Calculated properties

In6P2As3Sb (space group P-4m2, no. 115), neutral In on the As site (site 2 of 2), 24 atoms/cell by DFT (r2SCAN) (remark: doubtful: the moment doesn't fit the electron count, so bands are partly filled on this k-mesh) → net μ_spin per cell 0.988 μ_B, maximum site-projected spin moment 0.149 μ_B